Simulation summary

Ta2Co2AlSb (space group I-42d)
functional: PBEsol
cell volume per atom: 16.2 Å^3/atom

Nb₂WSi₃Ge₃ (space group C2)
functional: r²SCAN
cell volume per atom: 14.9 Å^3/atom

Fr₂SnI₄ (space group I4/mmm)
functional: PET-MAD-S 1.6+D3(BJ) (machine-learned potential)
cell volume per atom: 51.7 Å^3/atom

CoPtAl2 (space group P21)
functional: r2SCAN+rVV10
cell volume per atom: 13.4 Å^3/atom